When monoclinic AlCaLiN2 in P21/c is calculated with r2SCAN+rVV10, the density is 3.00 g/cm³ and the cohesive energy is 4.71 eV/atom.
We ran r2SCAN meta-GGA on tetragonal AuInTe4Zn2 in I-4 and found that its density is 6.42 g/cm³, its energy above competing phases is 27 meV/atom and its cohesive energy is 2.65 eV/atom.